First-principles data

## hydrogen-passivated silicon (001) 2×1 surface at −1.5% strain parallel to the surface, reaction GeH4(g) + H* → GeH3* + H2(g) (exchange with a surface group; the molecule's Ge atom gives one of its own H atoms to the leaving group, and takes the surface's) at a surface Si atom, 2.29 nm² cell
HSE06-D3(BJ)//r²SCAN+rVV10 results
remark: not checked against measurements
adsorption energy before reaction (negative if bound): -0.28 eV
reaction energy (from the separated reactants to the separated products): -0.41 eV
reaction energy (from the separated reactants to the adsorbed products, before desorption): -0.46 eV
desorption energy of the gaseous product: 0.05 eV